| crystal | space group | functional | calculated absorption onset relative to the band gap [eV] | optical absorption edge at 10 μm⁻¹ (direct transitions only) [eV] | direct optical absorption coefficient α at λ = 589 nm [per μm] | photovoltaic efficiency limit of a 0.5 μm film from direct optical transitions [%] |
|---|---|---|---|---|---|---|
| PtBrCl3 | Cc | r2SCAN+rVV10 shifted to the HSE06 gap | 0.12 | 2.39 | 0.00 | 15.8 |
| LiSr2PaS5 | Cmc21 | r2SCAN+rVV10 shifted to the HSE06 gap | 0.07 | 3.12 | 0.00 | 12.4 |
| LiMoSb2O8 | Cmmm | r2SCAN+U shifted to the HSE06 gap | 1.77 | 3.38 | 0.014 | 5.3 |
| carbon | Immm | r2SCAN+rVV10 shifted to the HSE06 gap | 0.33 | 2.72 | 2.0 | 22.1 |